Simulation summary

PBEsol ΔSCF on r2SCAN geometries run on zinc-blende gallium monophosphide, phosphorus vacancy defect, charge -3, atom: P with 4 Ga at 2.32 to 2.42 Å, 3.9 Å from the defect (remark: such values missed their lab check, which had only other elements; metastable, as the same atoms form a lower defect; one k-point can split like atoms by about 0.3 eV) finished: ΔE_B(P 2p) relative to the perfect crystal = -1.05 eV
r2SCAN ΔSCF run on 4H-carborundum (space group P6_3mc), phosphorus-for-carbon substitution neighboring a vanadium-for-silicon substitution, 4H polytype, charge +2, on the C site with 4 Si at 1.89 Å and the Si site with 4 C at 1.88 to 1.89 Å, atom: P with 3 Si at 2.18 Å and 1 V at 2.34 Å, part of the defect (remark: such values missed their lab check, which had only other elements) finished: P 2p binding energy minus that of phosphorus substituting for silicon in charge state +1 = -2.87 eV, P 2p initial-state CLS vs. P_Si (q = +1) = -2.57 eV, final-state contribution to the P 2p core-level shift relative to P on the Si site in charge state +1 = -0.30 eV
r2SCAN ΔSCF run on zinc-blende indium monophosphide, gold-for-indium substitution, charge -2, atom: P with 1 Au at 2.42 Å and 3 In at 2.52 Å, 2.4 Å from the defect (remark: such values missed their lab check, which had only other elements; one k-point can split like atoms by about 0.3 eV) finished: ΔE_B(P 2p) relative to the perfect crystal = -0.65 eV, initial-state contribution to the P 2p core-level shift relative to the perfect crystal = -0.62 eV, final-state relaxation contribution to the P 2p BE shift from the perfect-lattice value = -0.03 eV